Computed values

r2SCAN+rVV10 predicts that benzene adsorbed on hydroxylated α-Al2O3(0001), with 15.3 bridging OH per nm² (coverage 0.73 per nm², intact) has a shortest nonbonded distance from adsorbate C to surface H of 2.44 Å.
r2SCAN ΔSCF on r2SCAN+rVV10 geometries gives an N atom (bonded to 2 C and Si, and to Si of the surface) of intact adsorbed SiH3(NiPr2) on bare NiSi(010), in the setting Pnma, whose b is the shortest axis (coverage 0.89 per nm²) (remark: not checked against measurements; the thin slab distorts; the surface is metastable, as it has a lower form) a core-level N 1s binding-energy shift (relative to N bonded to 2 C and Si in gaseous SiH3(NiPr2), after adding the adsorbate-free surface's work function) of 0.43 eV, an initial-state part of the N 1s shift (relative to N bonded to 2 C and Si in gaseous SiH3(NiPr2), after adding the adsorbate-free surface's work function) of 3.10 eV and a final-state (screening) part of the N 1s shift (relative to N bonded to 2 C and Si in gaseous SiH3(NiPr2), after adding the adsorbate-free surface's work function) of -2.67 eV.
PBE0-D3(BJ)//ωB97X-D3(BJ) gives the gas-phase dissociative ionization e⁻ + BH2(NMe3) → BH(NMe3) + H⁺ + 2 e⁻ (remark: not checked against measurements; a ground state's spin is unsure) a thermochemical threshold energy at 0 K of 17.90 eV.
ωB97M-V//ωB97X-D3(BJ) gives gaseous MoCl3(NMe2) (name: trichloro(dimethylamido)molybdenum) a ground-state spin multiplicity of 3.
r2SCAN predicts that Mn at the (10-13)[1-210] symmetric tilt grain boundary in hcp Ru (most stable site, one solute atom per 0.67 nm²) has a shortest Mn-Ru distance from the solute of 2.50 Å, a Bader charge of the Mn solute of 0.70 e, a Hirshfeld magnetic moment of the Mn solute of 3.23 μB and a Voronoi volume of the Mn solute of 14.0 Å³.
DD-r2SCAN gives the (V$_\text{O}$–V$_\text{Ga}$) defect complex in GaInO$_4$Zn (space group P2/m) (with its cations ordered, on the O site with 2 Ga + 2 Zn neighbours at a mean 1.99 Å, net spin 1 μB at charge 0 and 0 μB at charge -1) (remark: such values missed their lab check) a relaxation energy (charge 0, from the geometry of charge -1) of 1.05 eV, a Huang Rhys factor (charge 0, from the geometry of charge -1) of 36, an effective phonon energy (charge 0, along the 0/-1 configuration coordinate) of 25 meV, a relaxation energy (charge -1, from the geometry of charge 0) of 1.35 eV, a Huang Rhys factor (charge -1, from the geometry of charge 0) of 40 and an effective phonon energy (charge -1, along the 0/-1 configuration coordinate) of 30 meV.
r2SCAN-D4//ωB97X-D3(BJ) gives Cl⁻ production by DEA to gas-phase CoCl$_2$ with CoCl as the neutral fragment (remark: not checked against measurements) a thermochemical threshold energy at 0 K of 0.77 eV.
RPA@PBEsol//r2SCAN+rVV10 predicts that HCl adsorbed on amorphous Si3N4 with 4.3 F and 4.3 NH per nm² (coverage 0.86 per nm², intact) (remark: not checked against measurements; one small patch, and a learned potential made the glass; the surface is metastable, as it has a lower form) has an adsorption energy (negative if bound) of -0.27 eV.
r2SCAN on HSE06 geometries gives Fe on Si's site in 4H-SiC (space group P63mc) (4H polytype, charge 0, spin 2, on the hexagonal site of Si, about Cs symmetry, nucleus: Si with 4 C at 1.86 to 1.89 Å, 3.09 Å from the atom with the most spin, the lower in isotropic coupling's size of 2 such) a net spin on the atom (in its Voronoi cell) of 0.023 electrons.
HSE06-D3(BJ)//r2SCAN+rVV10 predicts that the reaction O-H* + O-Mo(NtBu)2(NMe2)* → (O)2Mo(NtBu)2* + HNMe2 (later ligand exchange; following O-H* + Mo(NtBu)2(NMe2)2 → O-Mo(NtBu)2(NMe2)* + HNMe2; the grafted Mo is bonded to one O of the surface) on amorphous SiO2 with 4.1 OH per nm² (1.45 nm² cell) (remark: not checked against measurements; may be largely strain; one patch of a glass that a learned potential made) has a reaction energy (to the separated products) of 0.71 eV, a reaction energy (to the adsorbed products, before desorption) of 0.07 eV and a desorption energy of the gaseous product of 0.64 eV.
PBE0-D3(BJ)//ωB97X-D3(BJ) gives the gas-phase DI channel e⁻ + ZrClBr$_2$ → 2e⁻ + ZrBr$_2$⁺ + Cl (remark: not checked against measurements) a thermochemical threshold energy at 0 K of 12.31 eV.
a collision-limit estimate on CCSD(T)//PBE0-D3(BJ) gives the gas-phase reaction Ti(C5Me5)(NH2)3 → Ti(C5Me5)(NH2)2 + NH2 (remark: not checked against measurements) a log10 of an upper bound on the high-pressure rate constant in s⁻¹ (200 °C) of -17.9, a log10 of an upper bound on the high-pressure rate constant in s⁻¹ (300 °C) of -11.6 and a log10 of an upper bound on the high-pressure rate constant in s⁻¹ (400 °C) of -7.1.